Relaxed structures from a DFT study of interstitial H in amorphous In-W-Zn oxide (In:W:Zn = 3:1:2)

They can include metastable forms and reference structures, such as a clean host or a free molecule. Learned potentials proposed many of the starting structures, and made any amorphous part.

A periodic cell (HIn30O95W10Zn20, charge +1), relaxed in r2SCAN:
156
Lattice="12.5461 0 0 0 12.5461 0 0 0 12.5461" pbc="T T T"
O 3.762 8.478 0.026
O 11.393 1.479 0.149
O 6.695 3.646 0.188
O 4.357 0.657 0.367
O 12.38 4.409 0.419
O 1.617 2.056 0.642
O 9.629 8.713 0.568
O 7.545 11.015 0.568
W 5.43 2.061 0.738
Zn 6.51 5.492 0.749
O 11.42 10.682 0.889
O 1.632 10.979 1.049
In 1.91 8.731 1.09
O 4.802 6.246 1.324
O 7.26 8.421 1.267
O 5.001 10.477 1.256
O 9.572 2.832 1.445
O 9.522 0.081 1.456
O 4.401 3.312 1.507
O 1.055 6.742 1.47
In 5.123 8.302 1.782
W 10.566 1.372 2.015
O 7.907 5.801 2.052
O 12.211 0.23 2.237
Zn 9.42 4.538 2.206
In 9.068 7.566 2.172
In 6.319 11.834 2.25
O 6.121 1.434 2.344
W 1.367 2.473 2.341
O 0.1 9.008 2.392
In 3.203 11.105 2.406
W 12.357 10.914 2.536
O 2.099 4.056 2.607
Zn 4.215 4.885 2.623
O 10.562 6.228 2.744
O 3.272 8.902 2.76
O 12.182 2.755 2.86
Zn 12.332 7.199 3.012
O 2.2 1.248 3.318
O 4.569 12.055 3.459
O 5.909 7.51 3.728
O 1.355 11.05 3.672
O 10.188 1.404 3.794
O 11.168 10.911 3.834
O 8.849 8.658 3.915
O 5.681 4.222 4.041
O 7.132 11.004 3.964
O 8.889 4.257 4.097
O 3.426 5.844 4.108
In 7.235 5.644 4.185
Zn 5.692 2.218 4.323
Zn 1.679 5.022 4.334
Zn 6.649 9.184 4.369
O 0.032 6.047 4.554
In 3.69 7.843 4.632
In 10.513 5.585 4.826
O 7.37 1.448 4.873
Zn 12.203 2.576 4.987
In 9.03 2.546 5.332
O 1.535 3.208 5.311
O 1.789 8.348 5.318
O 4.785 9.548 5.363
In 2.164 1.09 5.529
O 4.325 1.273 5.486
Zn 4.774 5.181 5.531
O 8.743 6.54 5.528
In 4.674 11.669 5.454
O 0.082 0.8 5.551
O 10.947 7.941 5.591
In 7.906 12.116 5.566
W 9.29 8.632 5.702
In 1.372 10.254 5.718
O 10.88 3.701 5.801
In 11.111 11.96 5.781
O 9.374 10.448 5.909
Zn 0.671 7.098 6.206
O 7.389 8.595 6.194
O 1.933 5.535 6.374
O 2.748 11.665 6.359
O 9.554 0.637 6.474
O 4.454 6.94 6.519
O 4.003 3.805 6.643
O 6.788 4.975 6.69
O 12.166 10.474 6.691
O 6.266 11.677 6.78
W 2.253 3.952 7.135
In 5.505 8.787 7.202
Zn 4.451 1.724 7.406
O 6.274 2.354 7.429
Zn 7.686 6.709 7.36
O 8.806 3.215 7.489
O 2.411 1.989 7.561
O 9.437 8.085 7.7
O 0.402 3.625 7.794
In 10.828 3.624 7.929
W 7.055 3.749 8.129
O 0.447 6.987 8.104
Zn 11.155 7.378 8.317
O 4.713 10.284 8.386
In 4.319 6.122 8.453
O 6.154 7.35 8.538
H 9.166 5.391 8.628
O 1.581 9.673 8.639
In 9.521 0.647 8.73
In 2.876 11.347 8.664
O 10.23 11.26 8.682
O 1 12.299 8.665
O 4.55 0.286 8.758
O 7.481 0.278 8.753
O 2.631 4.631 8.822
O 7.269 10.105 8.837
In 12.243 10.682 8.848
W 6.192 11.571 8.789
O 8.256 5.551 8.942
O 11.144 1.87 8.97
O 5.527 4.54 8.964
O 10.867 5.462 8.992
In 0.78 1.726 9.062
Zn 0.484 5.064 9.18
In 9.247 9.505 9.29
In 1.492 7.987 9.76
O 11.268 8.812 9.8
O 7.443 3.131 9.882
O 3.426 7.211 9.945
Zn 6.732 7.376 10.328
O 0.563 3.341 10.465
O 5.899 11.685 10.647
O 2.192 1.173 10.717
O 0.693 6.208 10.65
Zn 4.181 0.651 10.779
In 9.761 6.015 10.783
O 8.604 7.816 10.818
O 9.183 0.736 10.942
Zn 5.816 4.033 10.852
O 3.244 11.2 10.855
O 12.244 11.249 11.01
O 9.216 10.434 11.29
O 4.488 2.689 11.35
O 5.926 5.979 11.401
O 6.442 9.123 11.402
In 2.42 3.164 11.511
O 9.874 4.077 11.458
Zn 7.564 12.27 11.457
Zn 11.571 3.075 11.632
In 1.524 11.986 11.717
In 8.417 2.664 11.788
O 0.886 8.44 11.846
Zn 4.625 10.209 11.812
In 3.922 6.507 11.881
In 11.43 9.06 11.943
In 10.617 12.151 11.994
O 11.266 6.735 12.222
O 2.344 5.161 12.256
O 6.932 1.273 12.355
W 7.959 9.409 12.372
W 0.446 5.964 12.465

A periodic cell (HIn30O95W10Zn20, charge +1), relaxed in HSE06:
156
Lattice="12.5461 0 0 0 12.5461 0 0 0 12.5461" pbc="T T T"
O 3.752 8.466 0.043
O 11.41 1.469 0.159
O 6.707 3.637 0.168
O 4.381 0.676 0.341
O 12.38 4.431 0.407
O 9.608 8.695 0.575
O 7.542 10.998 0.589
O 1.646 2.082 0.67
W 5.452 2.062 0.726
Zn 6.495 5.473 0.75
O 11.424 10.659 0.875
O 1.645 10.963 1.042
In 1.902 8.718 1.094
O 4.794 6.241 1.324
O 7.244 8.414 1.265
O 4.997 10.458 1.273
O 9.533 0.094 1.453
O 9.611 2.832 1.459
O 4.448 3.3 1.525
O 1.042 6.737 1.459
In 5.115 8.281 1.796
W 10.578 1.372 2.008
O 7.884 5.804 2.071
O 12.206 0.199 2.222
Zn 9.381 4.532 2.208
In 9.036 7.566 2.187
O 6.147 1.397 2.299
In 6.298 11.815 2.268
W 1.399 2.485 2.359
O 0.103 9.005 2.379
In 3.202 11.063 2.414
W 12.358 10.905 2.521
O 2.119 4.064 2.63
Zn 4.215 4.895 2.64
O 10.534 6.235 2.743
O 12.213 2.732 2.848
O 3.267 8.883 2.761
Zn 12.299 7.193 2.992
O 2.206 1.261 3.336
O 4.549 12.026 3.468
O 1.351 11.032 3.65
O 5.906 7.507 3.732
O 10.212 1.404 3.782
O 11.188 10.896 3.821
O 8.846 8.658 3.922
O 7.124 11.006 3.969
O 5.682 4.241 4.062
O 8.879 4.25 4.106
O 3.411 5.872 4.12
In 7.24 5.643 4.21
Zn 5.702 2.235 4.354
Zn 1.663 5.036 4.351
Zn 6.656 9.176 4.39
O 0.004 6.067 4.559
In 3.685 7.859 4.649
In 10.51 5.553 4.803
O 7.382 1.448 4.865
Zn 12.205 2.543 4.987
In 9.039 2.532 5.319
O 1.525 3.202 5.319
O 1.814 8.384 5.367
O 4.792 9.548 5.371
O 0.097 0.769 5.54
In 2.17 1.097 5.544
O 4.323 1.263 5.492
Zn 4.743 5.204 5.533
O 8.789 6.549 5.507
In 4.668 11.664 5.461
O 10.963 8.022 5.601
In 7.896 12.116 5.56
W 9.302 8.634 5.7
In 1.359 10.287 5.692
O 10.88 3.682 5.788
In 11.109 11.952 5.767
O 9.364 10.444 5.895
Zn 0.673 7.123 6.207
O 7.392 8.572 6.205
O 1.9 5.523 6.381
O 2.746 11.665 6.354
O 9.553 0.616 6.459
O 4.439 6.955 6.541
O 3.975 3.807 6.623
O 6.803 5.013 6.674
O 12.187 10.512 6.704
O 6.263 11.701 6.775
W 2.247 3.952 7.134
In 5.509 8.792 7.202
Zn 4.457 1.717 7.409
O 6.269 2.405 7.407
Zn 7.691 6.746 7.368
O 8.801 3.247 7.458
O 2.404 2.001 7.569
O 9.441 8.099 7.7
O 0.398 3.619 7.801
In 10.824 3.616 7.911
W 7.062 3.785 8.098
O 0.438 7.004 8.11
Zn 11.149 7.383 8.342
O 4.728 10.301 8.367
In 4.322 6.145 8.465
H 9.169 5.398 8.625
O 6.142 7.374 8.552
O 7.489 0.28 8.739
In 9.533 0.615 8.724
O 1.574 9.687 8.716
O 10.243 11.244 8.697
In 2.888 11.336 8.672
O 1.026 12.303 8.686
O 4.557 0.287 8.768
O 2.631 4.637 8.798
O 7.285 10.129 8.82
W 6.206 11.578 8.785
O 11.14 1.855 8.918
O 5.539 4.568 8.934
O 8.256 5.555 8.919
In 12.255 10.698 8.862
O 10.848 5.448 8.984
In 0.779 1.723 9.069
Zn 0.474 5.062 9.169
In 9.248 9.502 9.301
O 7.441 3.159 9.842
In 1.485 7.973 9.765
O 11.254 8.822 9.826
O 3.406 7.195 9.956
Zn 6.744 7.355 10.337
O 0.561 3.322 10.47
O 0.678 6.202 10.643
O 5.928 11.672 10.623
O 2.18 1.169 10.744
Zn 4.17 0.668 10.774
Zn 5.805 4.035 10.823
In 9.772 6.001 10.785
O 8.615 7.786 10.82
O 9.208 0.725 10.936
O 3.26 11.204 10.858
O 12.252 11.278 11.011
O 9.191 10.426 11.298
O 4.467 2.722 11.357
O 5.896 5.972 11.4
O 6.461 9.118 11.407
In 2.407 3.162 11.522
O 9.859 4.067 11.454
Zn 7.584 12.257 11.468
In 8.399 2.659 11.717
Zn 11.568 3.076 11.652
In 1.537 11.964 11.706
Zn 4.618 10.199 11.83
In 3.913 6.507 11.889
O 0.87 8.401 11.862
In 11.416 9.028 11.957
In 10.635 12.15 12.002
O 2.329 5.172 12.239
O 11.262 6.727 12.209
O 6.927 1.289 12.293
W 7.953 9.408 12.386
W 0.448 5.973 12.453

A periodic cell (HIn30O95W10Zn20, charge -1), relaxed in r2SCAN:
156
Lattice="12.5461 0 0 0 12.5461 0 0 0 12.5461" pbc="T T T"
W 0.529 5.844 0.049
O 11.581 6.881 0.029
O 3.718 8.383 0.056
O 11.429 1.417 0.204
O 6.736 3.613 0.191
O 4.42 0.616 0.388
O 12.367 4.294 0.466
O 9.593 8.713 0.502
O 7.492 10.96 0.522
O 1.639 1.976 0.693
Zn 6.606 5.498 0.699
W 5.485 2.032 0.754
O 11.459 10.687 0.841
In 1.884 8.713 1.059
O 1.652 10.992 1.107
O 7.244 8.317 1.151
O 4.864 6.189 1.31
O 4.958 10.41 1.278
O 9.597 2.851 1.393
O 9.499 0.082 1.471
O 4.436 3.279 1.508
O 1.256 6.662 1.534
In 5.122 8.244 1.783
W 10.557 1.37 2.01
In 9.066 7.511 2.086
O 7.865 5.771 2.164
In 6.32 11.794 2.178
O 12.194 0.194 2.298
Zn 9.353 4.491 2.264
O 0.081 8.954 2.312
O 6.153 1.41 2.364
W 1.367 2.421 2.385
W 12.363 10.89 2.525
In 3.211 11.028 2.479
O 2.125 3.993 2.641
Zn 4.261 4.861 2.622
O 10.552 6.186 2.745
O 3.254 8.851 2.768
O 12.188 2.73 2.892
Zn 12.329 7.156 2.962
O 2.183 1.204 3.383
O 4.601 12.044 3.446
O 5.901 7.515 3.733
O 1.336 10.966 3.691
O 10.163 1.453 3.777
O 11.169 10.842 3.817
O 8.922 8.588 3.873
O 7.191 10.969 3.873
O 5.68 4.204 4.065
O 3.44 5.83 4.094
O 8.891 4.222 4.159
Zn 5.707 2.209 4.337
Zn 1.688 5.025 4.339
In 7.239 5.626 4.287
Zn 6.647 9.191 4.344
O 0.038 6.046 4.54
In 3.692 7.832 4.647
In 10.532 5.56 4.832
O 7.383 1.442 4.864
Zn 12.163 2.593 5.075
O 1.488 3.237 5.345
O 4.788 9.565 5.349
In 9.03 2.527 5.422
O 1.796 8.325 5.363
O 0.065 0.796 5.539
O 4.307 1.305 5.486
Zn 4.745 5.155 5.54
In 4.665 11.704 5.451
In 7.929 12.089 5.482
In 2.143 1.129 5.593
O 8.79 6.535 5.556
O 10.999 7.936 5.613
W 9.325 8.603 5.666
In 1.395 10.228 5.778
In 11.127 11.919 5.783
O 10.86 3.733 5.908
O 9.392 10.423 5.86
O 7.42 8.606 6.137
Zn 0.605 7.126 6.253
O 2.745 11.687 6.324
O 9.565 0.592 6.401
O 1.924 5.596 6.362
O 4.484 6.945 6.506
O 3.943 3.838 6.68
O 6.849 4.981 6.656
O 12.163 10.435 6.697
O 6.29 11.694 6.704
W 2.175 4.034 7.188
In 5.571 8.81 7.18
Zn 4.47 1.848 7.39
O 6.299 2.428 7.41
Zn 7.841 6.697 7.456
O 2.384 2.059 7.596
O 8.83 3.007 7.596
O 9.454 8.113 7.705
O 0.376 3.759 7.841
In 10.751 3.733 8.085
W 7.089 3.821 8.167
O 0.452 7.041 8.186
O 4.724 10.316 8.323
In 4.341 6.152 8.446
O 6.193 7.356 8.508
Zn 11.134 7.395 8.472
O 1.044 12.313 8.53
O 1.607 9.7 8.576
O 10.247 11.331 8.608
In 2.905 11.368 8.637
O 4.545 0.317 8.671
O 7.509 0.313 8.651
In 9.536 0.744 8.667
W 6.199 11.644 8.723
O 11.243 1.854 8.829
O 2.619 4.739 8.841
O 7.243 10.151 8.764
In 12.258 10.73 8.85
O 5.479 4.518 8.943
O 8.233 5.398 8.854
In 0.807 1.703 9.078
O 10.971 5.521 9.167
Zn 0.498 5.135 9.331
In 9.24 9.615 9.25
In 1.549 8.065 9.795
O 11.253 8.907 9.836
O 7.386 3.131 9.924
O 3.475 7.246 9.964
Zn 6.627 7.46 10.333
O 0.664 3.325 10.483
In 9.378 5.59 10.571
O 5.925 11.807 10.567
O 2.228 1.09 10.73
O 8.441 8.17 10.71
Zn 4.237 0.587 10.794
Zn 5.811 4.016 10.847
O 0.811 6.294 10.824
O 3.285 11.159 10.844
O 9.2 0.732 10.874
O 12.251 11.486 10.905
O 10.011 3.646 11.024
O 9.152 10.561 11.276
O 4.543 2.623 11.354
O 5.922 5.967 11.366
O 6.254 9.166 11.428
Zn 7.617 12.212 11.441
In 2.482 3.047 11.567
Zn 11.675 2.951 11.626
O 0.981 8.9 11.717
In 1.545 11.877 11.733
In 8.443 2.585 11.774
Zn 4.553 10.113 11.839
In 3.923 6.429 11.889
In 11.447 8.987 11.978
In 10.594 12.135 11.97
H 8.721 5.927 12.151
O 2.427 5.022 12.313
W 7.912 9.35 12.253
O 6.99 1.21 12.403

A periodic cell (HIn30O95W10Zn20, charge -1), relaxed in HSE06:
156
Lattice="12.5461 0 0 0 12.5461 0 0 0 12.5461" pbc="T T T"
W 0.516 5.843 0.045
O 11.575 6.867 0.08
O 3.71 8.372 0.085
O 11.446 1.389 0.217
O 6.748 3.603 0.169
O 4.423 0.642 0.368
O 12.376 4.298 0.466
O 9.569 8.703 0.514
O 7.482 10.96 0.549
O 1.673 2.004 0.702
W 5.494 2.033 0.739
Zn 6.587 5.476 0.702
O 11.458 10.66 0.844
In 1.879 8.696 1.074
O 1.66 10.98 1.095
O 7.23 8.329 1.168
O 4.859 6.187 1.322
O 4.952 10.396 1.305
O 9.63 2.841 1.418
O 9.506 0.092 1.479
O 4.479 3.271 1.527
O 1.261 6.65 1.522
In 5.117 8.229 1.806
W 10.569 1.364 2.006
In 9.043 7.528 2.11
Zn 9.345 4.499 2.247
O 7.865 5.78 2.151
In 6.305 11.774 2.205
O 12.19 0.163 2.287
O 6.171 1.374 2.319
O 0.095 8.953 2.315
W 1.407 2.446 2.384
W 12.366 10.882 2.513
In 3.21 10.998 2.477
O 2.147 4.014 2.651
Zn 4.272 4.87 2.653
O 10.531 6.199 2.745
O 3.256 8.836 2.782
O 12.226 2.707 2.864
Zn 12.312 7.144 2.936
O 2.196 1.23 3.382
O 4.579 12.021 3.454
O 5.915 7.503 3.742
O 1.342 10.96 3.667
O 10.208 1.44 3.776
O 11.197 10.827 3.814
O 8.911 8.592 3.896
O 7.176 10.97 3.895
O 5.693 4.223 4.08
O 8.884 4.224 4.148
O 3.438 5.851 4.124
In 7.254 5.635 4.281
Zn 5.719 2.222 4.352
Zn 1.679 5.043 4.355
Zn 6.666 9.173 4.375
O 0.015 6.069 4.545
In 3.683 7.844 4.67
O 7.399 1.437 4.843
In 10.532 5.532 4.803
Zn 12.181 2.544 5.027
O 1.49 3.229 5.34
In 9.038 2.518 5.384
O 1.818 8.365 5.418
O 4.8 9.559 5.353
O 0.093 0.759 5.528
O 4.313 1.294 5.485
O 8.838 6.541 5.536
In 4.662 11.693 5.452
In 7.923 12.093 5.484
In 2.16 1.132 5.594
Zn 4.755 5.183 5.563
O 11.014 8.02 5.63
W 9.339 8.604 5.68
In 1.376 10.269 5.732
O 10.881 3.7 5.841
In 11.125 11.92 5.773
O 9.379 10.419 5.857
O 7.421 8.568 6.174
Zn 0.612 7.154 6.264
O 2.748 11.682 6.318
O 9.565 0.582 6.403
O 1.886 5.581 6.374
O 4.451 6.969 6.543
O 3.922 3.832 6.648
O 6.816 5.05 6.637
O 12.19 10.483 6.712
O 6.285 11.722 6.698
W 2.182 4.024 7.173
In 5.553 8.815 7.184
Zn 4.479 1.835 7.385
O 6.294 2.488 7.39
Zn 7.807 6.759 7.446
O 8.812 3.124 7.502
O 2.384 2.057 7.589
O 9.461 8.127 7.714
O 0.385 3.719 7.834
In 10.776 3.692 7.989
W 7.092 3.874 8.124
O 0.434 7.044 8.2
O 4.743 10.339 8.311
In 4.331 6.176 8.473
O 6.15 7.399 8.542
Zn 11.12 7.378 8.504
O 7.519 0.334 8.626
O 10.269 11.295 8.635
O 1.068 12.308 8.569
O 4.55 0.318 8.674
In 9.557 0.68 8.684
O 1.599 9.702 8.669
In 2.915 11.348 8.65
W 6.216 11.664 8.714
O 11.226 1.835 8.776
O 2.614 4.725 8.813
O 8.188 5.452 8.834
O 7.266 10.196 8.76
O 5.479 4.545 8.915
In 12.277 10.728 8.873
In 0.807 1.699 9.065
O 10.943 5.459 9.102
Zn 0.478 5.106 9.308
In 9.241 9.607 9.281
In 1.518 8.034 9.82
O 7.415 3.185 9.875
O 11.233 8.892 9.878
O 3.428 7.211 9.993
Zn 6.621 7.465 10.358
O 0.658 3.291 10.478
In 9.372 5.501 10.51
O 5.946 11.825 10.538
O 2.232 1.096 10.742
O 8.405 8.227 10.734
Zn 4.239 0.599 10.783
Zn 5.814 4.022 10.813
O 0.733 6.258 10.816
O 9.224 0.715 10.872
O 3.292 11.164 10.855
O 12.268 11.494 10.922
O 10.008 3.615 11.067
O 9.134 10.575 11.307
O 4.534 2.656 11.358
O 5.895 5.967 11.372
O 6.242 9.181 11.466
Zn 7.63 12.193 11.454
Zn 11.682 2.934 11.646
In 2.478 3.053 11.554
In 8.42 2.562 11.72
O 0.956 8.819 11.749
In 1.559 11.889 11.729
In 3.914 6.43 11.915
Zn 4.531 10.101 11.869
In 11.432 8.948 12.008
In 10.607 12.116 11.981
H 8.765 5.979 12.056
O 6.973 1.221 12.346
O 2.41 5.034 12.28
W 7.894 9.358 12.278

A periodic cell (HIn30O95W10Zn20, charge +1), relaxed in r2SCAN:
156
Lattice="12.5461 0 0 0 12.5461 0 0 0 12.5461" pbc="T T T"
O 6.804 1.155 0.024
O 2.571 4.95 0.04
O 6.535 3.602 0.193
O 11.202 1.548 0.273
O 7.621 10.923 0.53
O 1.482 1.733 0.629
O 9.677 8.509 0.561
O 4.172 0.583 0.837
In 1.856 8.789 0.832
O 11.491 10.715 0.756
O 12.289 4.374 0.853
W 5.303 1.955 0.968
Zn 6.357 5.309 1.034
O 1.603 11.062 1.039
O 4.725 6.293 1.092
O 5.023 10.492 1.132
O 1.072 6.755 1.249
O 7.275 8.293 1.151
O 9.499 12.467 1.533
O 4.35 3.308 1.626
In 5.056 8.345 1.566
O 9.338 2.674 1.658
Zn 3.452 5.036 1.975
W 10.443 1.248 2.147
O 12.221 0.271 2.242
In 8.954 7.421 2.188
In 6.369 11.793 2.199
Zn 9.49 4.471 2.259
O 7.824 5.636 2.271
O 0.052 8.962 2.265
In 3.218 11.155 2.313
W 1.088 2.137 2.351
O 6.146 1.431 2.522
O 3.156 8.932 2.525
W 12.378 10.837 2.46
O 1.846 3.721 2.6
O 10.541 6.165 2.731
Zn 12.35 7.103 2.863
O 11.991 2.642 3.052
O 2.07 1.087 3.377
O 4.636 11.921 3.443
O 5.678 7.756 3.507
O 1.318 10.974 3.628
O 11.164 10.884 3.732
O 3.225 5.819 3.789
O 10.082 1.123 3.929
O 8.922 8.617 3.866
O 7.223 11.023 3.917
O 5.752 4.131 4.189
O 9.103 4.114 4.211
Zn 1.605 4.876 4.325
Zn 6.558 9.253 4.28
Zn 5.751 2.191 4.416
In 3.667 7.866 4.4
In 7.372 5.294 4.481
O 0.07 6.049 4.485
In 10.586 5.617 4.881
O 7.397 1.486 5.11
Zn 12.211 2.656 5.156
Zn 4.481 5.142 5.173
O 1.826 8.314 5.274
O 1.562 3.197 5.431
O 4.709 9.555 5.351
In 4.686 11.662 5.443
O 4.332 1.268 5.486
In 9.156 2.457 5.515
O 0.06 0.856 5.639
In 2.152 1.072 5.589
O 8.74 6.497 5.55
O 10.916 7.834 5.634
In 7.963 12.097 5.561
W 9.26 8.618 5.654
In 1.378 10.203 5.736
In 11.132 11.953 5.683
O 9.424 10.423 5.877
O 10.934 3.787 6.048
O 7.391 8.66 6.063
Zn 0.732 7.083 6.215
O 4.5 6.836 6.293
O 2.754 11.652 6.284
O 1.868 5.476 6.426
O 9.617 0.573 6.544
O 12.14 10.458 6.644
O 4.069 4.014 6.759
O 7.093 4.82 6.837
O 6.299 11.623 6.755
In 5.483 8.685 7.079
W 2.289 3.949 7.264
Zn 4.543 1.762 7.361
Zn 7.978 6.595 7.545
O 2.506 2.024 7.558
O 6.258 2.439 7.725
O 9.417 8.079 7.709
O 8.933 2.888 7.768
O 0.475 3.617 8.092
In 10.837 3.788 8.174
In 4.469 5.961 8.235
O 0.525 7.049 8.162
W 7.272 3.745 8.343
Zn 11.197 7.431 8.344
O 4.737 10.21 8.349
O 6.268 7.268 8.362
O 1.045 12.331 8.36
O 1.61 9.738 8.486
In 2.903 11.365 8.563
O 4.555 0.246 8.659
O 7.494 0.202 8.747
O 10.237 11.394 8.732
W 6.209 11.506 8.735
In 9.507 0.799 8.79
In 12.261 10.783 8.818
O 2.69 4.626 8.935
O 7.281 10.043 8.861
In 0.668 1.648 8.975
O 8.341 5.338 9.053
O 5.659 4.566 9.245
O 11.075 5.572 9.188
In 9.304 9.595 9.236
O 11.153 2.019 9.273
Zn 0.621 5.309 9.356
O 3.629 7.263 9.655
In 1.67 8.13 9.711
O 11.303 8.934 9.705
O 7.536 2.976 10.097
Zn 6.685 7.679 10.149
H 6.026 5.581 10.472
Zn 4.123 0.647 10.599
O 1.988 1.39 10.576
O 5.847 11.687 10.606
In 9.568 5.897 10.669
O 8.608 7.85 10.756
O 3.187 11.427 10.836
O 12.269 11.809 10.8
Zn 5.78 3.477 10.863
O 1.369 6.403 10.893
O 9.064 0.717 11.04
O 0.459 4.047 11.048
O 5.958 6.178 11.26
O 9.397 10.326 11.335
O 6.485 9.2 11.363
O 4.389 2.356 11.496
Zn 7.46 12.257 11.504
In 3.816 6.505 11.63
O 0.872 9.024 11.572
In 2.349 3.096 11.684
Zn 4.609 10.308 11.709
O 9.721 4.172 11.814
In 1.47 12.186 11.798
Zn 11.43 3.19 11.889
O 11.457 6.602 11.946
In 11.367 8.979 11.872
In 10.604 12.185 11.964
In 8.378 2.589 12.063
O 3.712 8.52 12.306
W 8.04 9.316 12.325
W 0.434 5.695 12.425

A periodic cell (HIn30O95W10Zn20, charge +1), relaxed in HSE06:
156
Lattice="12.5461 0 0 0 12.5461 0 0 0 12.5461" pbc="T T T"
O 2.566 4.971 0.029
O 6.559 3.614 0.206
O 11.235 1.536 0.277
O 1.508 1.729 0.648
O 9.668 8.517 0.571
O 7.608 10.916 0.552
O 4.215 0.609 0.768
In 1.838 8.779 0.83
O 11.482 10.715 0.767
W 5.331 1.966 0.938
O 12.287 4.397 0.852
O 1.601 11.057 1.037
Zn 6.344 5.264 1.146
O 4.741 6.288 1.085
O 1.047 6.762 1.228
O 7.277 8.29 1.154
O 5.003 10.478 1.151
O 9.519 12.486 1.533
O 9.375 2.681 1.63
O 4.383 3.31 1.614
In 5.04 8.334 1.565
Zn 3.443 5.037 1.966
W 10.461 1.258 2.14
O 12.233 0.269 2.24
In 8.947 7.427 2.2
In 6.321 11.777 2.222
Zn 9.474 4.465 2.285
O 7.827 5.647 2.33
O 0.046 8.976 2.274
In 3.191 11.087 2.342
W 1.103 2.124 2.359
O 6.151 1.401 2.485
O 3.129 8.907 2.521
W 12.371 10.838 2.451
O 1.855 3.703 2.6
O 10.526 6.173 2.743
Zn 12.33 7.098 2.849
O 12.01 2.633 3.036
O 2.066 1.092 3.4
O 4.588 11.909 3.446
O 5.637 7.787 3.497
O 1.311 10.966 3.62
O 11.176 10.898 3.726
O 3.22 5.826 3.788
O 10.095 1.158 3.909
O 8.896 8.608 3.879
O 7.185 11.031 3.931
O 5.781 4.141 4.192
O 9.124 4.098 4.231
Zn 1.598 4.879 4.326
Zn 6.56 9.24 4.302
Zn 5.761 2.189 4.408
In 3.667 7.869 4.409
In 7.41 5.26 4.536
O 0.06 6.061 4.489
In 10.598 5.603 4.879
O 7.413 1.481 5.092
Zn 12.212 2.62 5.153
Zn 4.488 5.15 5.155
O 1.858 8.343 5.311
O 1.549 3.188 5.432
O 4.713 9.555 5.367
In 4.683 11.656 5.446
O 4.336 1.252 5.485
In 9.163 2.439 5.521
O 0.071 0.823 5.639
In 2.16 1.072 5.6
O 8.778 6.492 5.552
O 10.909 7.873 5.631
In 7.949 12.093 5.558
W 9.259 8.612 5.655
In 1.374 10.229 5.707
In 11.134 11.935 5.699
O 9.413 10.413 5.863
O 10.942 3.768 6.042
O 7.391 8.627 6.075
Zn 0.754 7.097 6.218
O 4.502 6.834 6.306
O 2.754 11.649 6.287
O 1.858 5.467 6.414
O 9.613 0.552 6.526
O 4.047 3.977 6.699
O 12.168 10.472 6.658
O 7.125 4.825 6.825
O 6.293 11.645 6.759
In 5.488 8.694 7.084
W 2.303 3.949 7.236
Zn 4.554 1.747 7.358
O 2.502 2.029 7.557
Zn 7.965 6.617 7.553
O 6.271 2.46 7.705
O 9.414 8.094 7.711
O 8.934 2.898 7.766
O 0.494 3.619 8.102
In 10.856 3.761 8.153
In 4.45 5.998 8.246
O 0.514 7.058 8.162
W 7.271 3.755 8.332
O 4.753 10.225 8.343
O 6.248 7.291 8.376
Zn 11.19 7.435 8.362
O 1.069 12.327 8.406
O 1.608 9.751 8.561
In 2.914 11.356 8.577
O 4.561 0.247 8.673
O 7.501 0.2 8.745
O 10.252 11.385 8.732
W 6.217 11.514 8.74
In 9.518 0.778 8.779
In 12.274 10.79 8.837
O 2.712 4.646 8.88
O 7.293 10.067 8.853
In 0.702 1.656 8.968
O 8.306 5.353 9.056
O 11.175 1.978 9.196
O 5.643 4.567 9.186
O 11.051 5.549 9.158
In 9.305 9.603 9.243
Zn 0.608 5.299 9.336
O 3.595 7.261 9.673
In 1.648 8.116 9.723
O 11.285 8.942 9.722
O 7.521 3.006 10.08
Zn 6.711 7.652 10.169
H 5.955 5.595 10.374
Zn 4.12 0.679 10.604
O 1.976 1.407 10.6
In 9.561 5.881 10.645
O 5.867 11.678 10.596
O 8.617 7.833 10.775
O 3.195 11.45 10.848
O 12.275 11.778 10.833
Zn 5.787 3.549 10.873
O 1.333 6.384 10.871
O 9.089 0.721 11.034
O 0.465 4.045 11.068
O 5.902 6.141 11.196
O 9.37 10.33 11.344
O 6.503 9.193 11.373
O 4.389 2.412 11.481
Zn 7.48 12.256 11.511
In 3.817 6.512 11.638
O 0.841 8.981 11.593
In 2.347 3.102 11.712
Zn 4.6 10.32 11.724
O 9.722 4.155 11.765
In 1.477 12.188 11.796
Zn 11.432 3.2 11.923
O 11.445 6.585 11.936
In 11.346 8.975 11.877
In 8.379 2.599 12.027
In 10.617 12.194 11.972
O 3.699 8.512 12.323
W 8.033 9.322 12.343
W 0.421 5.699 12.408
O 6.811 1.196 12.512
